With DFT-r2SCAN, we obtain for NbMnIr (space group Imma, No. 74) a volume of 15 Å³/atom. Calculations on an arsenic antisite on the silicon site (As_Si) in BeZnSi2As4 (space group I-4, No. 82) with r2SCAN, against HSE06's band edges yield a defect's donor level, below the conduction-band bottom of 0.82 eV, a defect's acceptor level, above the valence-band top of 1.39 eV and a defect's deepest level, from the nearer band edge of 0.82 eV.